[PBE0-D3(BJ)/SMD//B3LYP-D4] conversion of CH₃COOH and SiF(NHSiH₃)₃ to SiF(NHSiH₃)₂(OC(O)(CH₃)) and SiH₃(NH₂) in aqueous medium, in pure water, 1 M undissociated molecules, continuum solvation only (remark: checked against only a few measurements): Gibbs free energy of reaction at 25 °C = -5.3 kJ mol⁻¹